DFT results

Er2Cu(SO4)2(TeO3)2 (P-1) by DFT-r2SCAN => stiffness coefficient c11 137 GPa, stiffness coefficient c12 26.8 GPa, stiffness coefficient c13 42.7 GPa, stiffness coefficient c22 114 GPa, stiffness coefficient c23 42.5 GPa, stiffness coefficient c33 92.6 GPa